Simulation summary

When a Co$_{3}$Ge$_{2}$(11-20) slab [P-6m2] (3.9 Å thick film) is calculated with GGA-PBEsol, the net spin moment is 0.51 μB per atom.
When a NiAgCu$_{2}$Al$_{2}$(110) slab [P4mm] (4.3 Å thick film) is calculated with GGA-PBE, the average nearest-neighbor distance ⟨d$_{NN}$⟩ is 2.501 Å, the slab thickness between the outermost nuclei is 2.486 Å and the min. internuclear distance is 2.441 Å.
When a freestanding sheet of ordered W$_{0.5}$Mo$_{0.5}$O$_{2}$ [Cm] (1L) is calculated with PBE+D3(BJ), the calculated minimum direct band gap is 1.740 eV.
We ran r²SCAN on the (11-20) surface of K4ZnP2 [R-3m] (8.4 Å film) and found that its E$_{surf}$ is 0.36 J m⁻².
We ran GGA-PBE on BaCu [P63/mmc] and found that its E$_{form}$ is -0.08 eV/atom.
We ran PET-OMAD-S (machine-learned potential) on the (110) surface of TaOs2Al [Fm-3m] (4.4 Å film) and found that its E$_{surf}$ is 2.82 J m⁻².
When a neutral Mo-on-W antisite in a sheet of WMoTe4 (under +0.8% of biaxial strain in its plane, 36-atom cell) is calculated with DFT-LDA, the electron affinity χ is 4.16 eV.
When Mn substituting for Cu (next to 6 Cu and 6 Rh) in Rh3AgCu4 [P3m1] (25% Mn) is calculated with GGA-PBEsol, the density of states within about 0.4 eV of the Fermi energy is 0.843 states/eV per atom and the net spin magnetization integrated over the cell is 0.000 Bohr magnetons.
We ran r²SCAN on a neutral vacancy on the oxygen sublattice in Sr2LaRuO6 [R-3, #148] (pure-element reservoirs, 30-atom supercell) (remark: not the ground state; doubtful: it includes the strain energy of another functional's geometry) and found that its E$_{f}$ is 3.88 eV.
When a freestanding sheet of SnPt$_{2}$S$_{3}$Se$_{3}$ [Cm] (2-layer) is calculated with MACE-MPA-0+D3(BJ) (machine-learned potential), the cleavage energy is 0.57 J m⁻².
We ran GGA-PBEsol on an ordered W$_{0.25}$Mo$_{0.75}$(010) slab [Cmmm] (4.4 Å thick film) (remark: doubtful) and found that its density of states within about 0.2 eV of the Fermi energy is 1.058 states/eV per atom.
When a neutral missing Si atom (v$_\text{Si}$) (site 2 of 3) in ordered Si$_{0.5}$Sn$_{0.5}$ [P3m1] (Si-rich environment, 24 atoms per supercell) is calculated with revPBE (remark: doubtful: it includes the strain energy of another functional's geometry), the E$_{f}$ is 0.87 eV.